First-principles data

At the r2SCAN+rVV10 level, Tl2HgCl8 (space group C2/m) (orbitals: Cl Hg Tl) shows a share of Tl p at the bottom of a free layer's empty states of 0.00 %.